hexagonal Mg<sub>5</sub>ZnGa<sub>2</sub> [P6<sub>3</sub>/mmc] by r2SCAN => ε<sub>2</sub> at 0.5 eV excluding the intraband (Drude) term 34, ε<sub>2</sub> at 0.75 eV excluding the intraband (Drude) term 21, ε<sub>2</sub> at 1 eV excluding the intraband (Drude) term 45, ε<sub>2</sub> at 1.25 eV excluding the intraband (Drude) term 42, ε<sub>2</sub> at 1.5 eV excluding the intraband (Drude) term 29, ε<sub>2</sub> at 2 eV excluding the intraband (Drude) term 57
monoclinic Sc<sub>4</sub>NS [C2/m] by r2SCAN => ε<sub>2</sub> at 3 eV excluding the intraband (Drude) term 6.5, ε<sub>2</sub> at 5 eV excluding the intraband (Drude) term 5.9
monoclinic K<sub>2</sub>CaMg<sub>5</sub>Si<sub>8</sub>O<sub>22</sub>(OH)<sub>2</sub> [C2] by r2SCAN => average partial charge on potassium by Bader partitioning 0.87 e, average partial charge on calcium by Bader partitioning 1.65 e, average partial charge on magnesium by Bader partitioning 1.77 e, average partial charge on hydrogen by Bader partitioning 0.54 e, average partial charge on silicon by Bader partitioning 3.33 e, average partial charge on oxygen by Bader partitioning -1.66 e
cubic TaFe<sub>4</sub>Ni [F-43m] by r2SCAN => ε<sub>2</sub> at 0.5 eV excluding the intraband (Drude) term 105, ε<sub>2</sub> at 0.75 eV excluding the intraband (Drude) term 90, ε<sub>2</sub> at 1 eV excluding the intraband (Drude) term 46, ε<sub>2</sub> at 1.25 eV excluding the intraband (Drude) term 36, ε<sub>2</sub> at 1.5 eV excluding the intraband (Drude) term 38, ε<sub>2</sub> at 2 eV excluding the intraband (Drude) term 29
monoclinic CsTlCuCl<sub>4</sub> [P2<sub>1</sub>/m] by r2SCAN+rVV10 => formation enthalpy -1.37 eV atom⁻¹
SrRuZn2Ga [P4/mmm] by r2SCAN => electric field gradient V<sub>zz</sub> at Sr -0.21 ×10²¹ V/m², η of the EFG at Sr 0.00, abs(C<sub>Q</sub>) for Sr 1.54 MHz, max. NQR freq. (Sr) 0.256 MHz, electric field gradient V<sub>zz</sub> at Zn -11.8 ×10²¹ V/m², η of the EFG at Zn 0.09
monoclinic Y<sub>4</sub>ZnSe<sub>2</sub>S [P2/m] by r2SCAN => real part of the dielectric function at 633 nm -1.2, imaginary part of the dielectric function at 633 nm 8.7
tetragonal SrLa<sub>2</sub>In<sub>9</sub> [P4/mmm] by r2SCAN => electric field gradient V<sub>zz</sub> at Sr 0.55 ×10²¹ V/m², η of the EFG at Sr 0.00, abs(C<sub>Q</sub>) for Sr 4.02 MHz, max. NQR freq. (Sr) 0.670 MHz, electric field gradient V<sub>zz</sub> at La -0.40 ×10²¹ V/m², η of the EFG at La 0.00
InCrZrS3 [Cmcm] by r2SCAN => In 5s contribution to N(E<sub>F</sub>) in states per eV per In atom 0.050, In 5p contribution to N(E<sub>F</sub>) in states per eV per In atom 0.098, Cr 3d contribution to N(E<sub>F</sub>) in states per eV per Cr atom 0.30, Zr 4d contribution to N(E<sub>F</sub>) in states per eV per Zr atom 0.78, S 3p contribution to N(E<sub>F</sub>) in states per eV per S atom 0.052
rhombohedral Zr<sub>3</sub>TiSb<sub>4</sub> [R3] by r2SCAN => free-carrier plasma energy without interband screening 3.59 eV, energy of the lowest plasmon mode 17.25 eV, solar absorptivity of the opaque material 50 %, T<sub>lum</sub> (film thickness 10 nm) 26 %, spectral width of the hyperbolic regime 0.00 eV, mean imaginary part of the interband dielectric function from 800 to 2500 nm 20
Rb3Ir2H9 [P63/mmc] by r2SCAN => B/G 2.10, speed of longitudinal sound waves 2.58 km s⁻¹, shear wave velocity 1.39 km s⁻¹, average sound velocity 1.55 km s⁻¹, Debye temperature 182 K, theoretical minimum κ<sub>L</sub> 0.46 W/m·K
orthorhombic HfTi<sub>2</sub>C<sub>3</sub> [Immm] by r2SCAN => G-modulus 187 GPa, Young's modulus E 450 GPa, transverse contraction ratio 0.20, crystallographic density D<sub>x</sub> 7.83 g cm⁻³, bulk modulus B 252 GPa, universal elastic anisotropy index 0.01